{"compound": "ZnRh2O4", "space_group": "Fd-3m", "system": "conduction electrons", "method": "r2SCAN + spin-orbit coupling", "Seebeck coefficient at 900 K and a carrier concentration of 1e+18 cm⁻³ [uV/K]": -713, "Seebeck coefficient at 900 K and a carrier concentration of 1e+19 cm⁻³ [uV/K]": -524, "Seebeck coefficient at 900 K and a carrier concentration of 1e+20 cm⁻³ [uV/K]": -328, "Seebeck coefficient at 900 K and a carrier concentration of 1e+21 cm⁻³ [uV/K]": -148}